Calculations on melt-quenched amorphous Si<sub>29</sub>C<sub>42</sub>H<sub>29</sub> (2.321 g/cm3) with r2SCAN+rVV10 (remark: a learned potential made the glass; this method failed its lab check; its conductivities tend to be low) yield a Allen-Feldman thermal conductivity at 300 K of 0.965 W/(m K) and a thermal diffusivity at 300 K of 0.492 mm²/s.
Calculations on melt-quenched amorphous 28.2Ta<sub>2</sub>O<sub>5</sub>·47.4SiO<sub>2</sub>·24.4HfO<sub>2</sub> with r2SCAN+rVV10 (remark: a learned potential made the glass; this method failed its lab check; its conductivities tend to be low) yield a Allen-Feldman thermal conductivity at 300 K of 0.603 W/(m K) and a thermal diffusivity at 300 K of 0.296 mm²/s.
With r2SCAN+rVV10, we obtain for melt-quenched amorphous 30SiO<sub>2</sub>·70TeO<sub>2</sub> (remark: a learned potential made the glass; this method failed its lab check; its conductivities tend to be low) a Allen-Feldman thermal conductivity at 300 K of 0.534 W/(m K) and a thermal diffusivity at 300 K of 0.267 mm²/s.
Calculations on melt-quenched amorphous (HfO<sub>2</sub>)<sub>0.93</sub>(ZrO<sub>2</sub>)<sub>0.07</sub> with r2SCAN+rVV10 (remark: a learned potential made the glass; this method failed its lab check; its conductivities tend to be low) yield a Allen-Feldman thermal conductivity at 300 K of 0.875 W/(m K) and a thermal diffusivity at 300 K of 0.341 mm²/s.